transition-state theory on HSE06-D3(BJ)//r²SCAN+rVV10 run on otherwise H-terminated Si(001)-(2×1) with rebonded SB steps, reaction SiH3Cl(g) → SiH3* + Cl* (dissociative adsorption) at the two atoms of the upper terrace's last dimer (bare Si and bare Si), A = 4.73 nm² per surface cell (remark: r2SCAN+rVV10 missed its lab check on barriers) finished: log10 of the rate of crossing the barrier in s⁻¹ (from the gas at 1 Torr, per free site, 400 °C) = 3.3, log10 of the rate of crossing the barrier in s⁻¹ (from the gas at 1 Torr, per free site, 600 °C) = 3.0, log10 of the rate of crossing the barrier in s⁻¹ (from the gas at 1 Torr, per free site, 800 °C) = 2.9, log10 of the rate of crossing the barrier in s⁻¹ (from the gas at 1 Torr, per free site, 1000 °C) = 2.9, log10 of the rate constant of crossing the barrier in s⁻¹ (from the adsorbed state, 400 °C) = 10.6, log10 of the rate constant of crossing the barrier in s⁻¹ (from the adsorbed state, 600 °C) = 10.8
transition-state theory on rev-vdW-DF2//r²SCAN+rVV10 run on dimerized Si₀.₅Ge₀.₅(100) with OH at the Si end and H at the Ge end of each dimer, on alternating sides of the row, etch step (*Ge)2(*GeH)Si(OH) + HCl(g) → (*Ge)2(*GeH)SiCl + H2O(g) (HCl replacing OH), reacting Si: initial d(Si-O) = 1.66 Å, d(Si-Ge) = 2.39, 2.39, 2.46 Å, 1.66 Å bond broken, 1.22 nm² supercell (remark: r2SCAN+rVV10 missed its lab check on barriers; one random arrangement of the alloy) finished: log10 of the rate of crossing the barrier in s⁻¹ (from the gas at 1 Torr, per free site, 25 °C) = -3.8, log10 of the rate of crossing the barrier in s⁻¹ (from the gas at 1 Torr, per free site, 250 °C) = -1.2, log10 of the rate of crossing the barrier in s⁻¹ (from the gas at 1 Torr, per free site, 600 °C) = 0.3, log10 of the rate constant of crossing the barrier in s⁻¹ (from the adsorbed state, 25 °C) = -0.7, log10 of the rate constant of crossing the barrier in s⁻¹ (from the adsorbed state, 250 °C) = 4.9, log10 of the rate constant of crossing the barrier in s⁻¹ (from the adsorbed state, 600 °C) = 7.8